According to HSE, V_O with added H near the a-HfO$_{2}$/a-InGa$_{3}$Zn$_{2}$O$_{8}$ interface (0.7 Å into the a-InGa$_{3}$Zn$_{2}$O$_{8}$ from interface 2) (remark: one site in one model; a lower structure may be missing; the passivant doesn't stay bonded at the defect; a nearby site is lower; a lower state of another sort isn't counted; includes a wider rearrangement of the stack; its depth differs with its charge; not checked against measurements) has an E$_{b}$(H) referenced to H interstitial 4.9 Å inside a-InGa$_{3}$Zn$_{2}$O$_{8}$, bound > 0, E$_{F}$ = E$_{V}$ of a-InGa$_{3}$Zn$_{2}$O$_{8}$ of -0.64 eV, a hydrogen binding energy with respect to interstitial H 4.9 Å into amorphous InGa$_{3}$Zn$_{2}$O$_{8}$ (positive = bound), Fermi level in the middle of the amorphous InGa$_{3}$Zn$_{2}$O$_{8}$ band gap of -0.64 eV and an E$_{b}$ (positive if bound) vs. interstitial H 4.9 Å into amorphous InGa$_{3}$Zn$_{2}$O$_{8}$, E$_{F}$ at the conduction band minimum of amorphous InGa$_{3}$Zn$_{2}$O$_{8}$ of -0.64 eV.